Q: What does HSE06 on r2SCAN+rVV10 geometries give for antipolar orthorhombic (Pbca) ZrO2 with N on 1.56% of the anion sites and F on 1.56% of the anion sites (stress-free, Zr32O62NF cell) (remark: not checked against measurements)?
A: The ΔE_HOMO relative to the polar Pca2_1 phase, aligned at the anions is 0.09 eV and the conduction band edge relative to that of the polar Pca21 phase, with levels aligned at the anions is -0.16 eV.

Q: What does HSE06 on r2SCAN+rVV10 geometries give for HfO₂ in the tetragonal P42/nmc phase with 6.25% yttrium and 6.25% phosphorus substitution on the cation sublattice (stress-free, one quasi-random Hf28Y2P2O64 cell) (remark: not checked against measurements; the tetragonal cell is distorted, and is tetragonal only on average)?
A: The ΔE_HOMO relative to the polar Pca2_1 phase, aligned at the anions is -0.17 eV and the conduction band edge relative to that of the polar Pca21 phase, with levels aligned at the anions is 0.13 eV.

Q: What does HSE06 on r2SCAN+rVV10 geometries give for antipolar orthorhombic (Pbca) ZrO2 with Zn on 3.12% of the cation sites and Mo on 3.12% of the cation sites (stress-free, one quasi-random Zr30ZnMoO64 cell) (remark: not checked against measurements)?
A: The ΔE_HOMO relative to the polar Pca2_1 phase, aligned at the anions is -0.03 eV and the conduction band edge relative to that of the polar Pca21 phase, with levels aligned at the anions is -0.03 eV.

Q: What does HSE06 on r2SCAN+rVV10 geometries give for antipolar orthorhombic (Pbca) HfO2 with Sr on 6.25% of the cation sites and Ta on 12.5% of the cation sites (stress-free, one quasi-random Hf26Ta4Sr2O64 cell) (remark: not checked against measurements)?
A: The ΔE_HOMO relative to the polar Pca2_1 phase, aligned at the anions is 0.48 eV and the conduction band edge relative to that of the polar Pca21 phase, with levels aligned at the anions is -0.17 eV.

Task: estimate the HSE06 on r2SCAN+rVV10 geometries result for m-ZrO₂ in P21/c co-substituted on the anion sublattice by N (3.12%) and Cl (3.12%) (stress-free, Zr32O60N2Cl2 cell) (remark: not checked against measurements).
Answer: ΔE_HOMO relative to the polar Pca2_1 phase, aligned at the anions -0.18 eV and conduction band edge relative to that of the polar Pca21 phase, with levels aligned at the anions -0.17 eV

Task: estimate the HSE06 on r2SCAN+rVV10 geometries result for monoclinic (P21/c) Hf0.25Zr0.75O2 with Mg on 3.12% of the cation sites and compensating vacancies on 1.56% of the O sites (stress-free, one quasi-random Zr24Hf7MgO63 cell) (remark: not checked against measurements).
Answer: ΔE_HOMO relative to the polar Pca2_1 phase, aligned at the anions 0.01 eV and conduction band edge relative to that of the polar Pca21 phase, with levels aligned at the anions 0.13 eV

Q: What does HSE06 on r2SCAN+rVV10 geometries give for O-deficient, La-doped monoclinic Hf₀.₂₅Zr₀.₇₅O₂ (P21/c), 6.25% of cation sites holding La and 1.56% of O sites empty for charge neutrality (stress-free, one quasi-random Zr23Hf7La2O63 cell) (remark: not checked against measurements)?
A: The ΔE_HOMO relative to the polar Pca2_1 phase, aligned at the anions is -0.03 eV and the conduction band edge relative to that of the polar Pca21 phase, with levels aligned at the anions is -0.03 eV.

Task: estimate the HSE06 on r2SCAN+rVV10 geometries result for tetragonal (P42/nmc) HfO2 with Sr on 3.12% of the cation sites and Ta on 6.25% of the cation sites (stress-free, one quasi-random Hf29Ta2SrO64 cell) (remark: not checked against measurements; the tetragonal cell is distorted, and is tetragonal only on average).
Answer: ΔE_HOMO relative to the polar Pca2_1 phase, aligned at the anions -0.08 eV and conduction band edge relative to that of the polar Pca21 phase, with levels aligned at the anions 0.07 eV